Calculated properties

Within G0W0 from r²SCAN, O₈Si₃Zn₂ in #212 is found to have a G0W0 Fermi surface complexity factor for holes of 5.6, a single-shot GW effective mass of holes in the lightest direction of 3.04 m₀, a maximum directional hole effective mass (G₀W₀) of 3.04 m₀, an assured hole complexity factor (G0W0) of 5.6 and an assured m*_DOS,h (G₀W₀) of 8.47 m₀. O₂Sc in #12 was studied in r2SCAN, where its crystallographic density Dx equals 4.04 g/cm3, its energy above the convex hull of competing phases equals 78 meV atom⁻¹ and its crystal binding energy relative to isolated atoms equals 6.36 eV atom⁻¹.